First-principles data

compound, symmetry, theory, remark, formation energy referenced to the Cm phases of NbPt2Se3Te3 and NbPt2S3Te3 [meV per atom]
NbPt2Se2STe3, "Cm, monoclinic", vdW-DF2, doubtful: it includes the strain energy of another functional's geometry, -23.20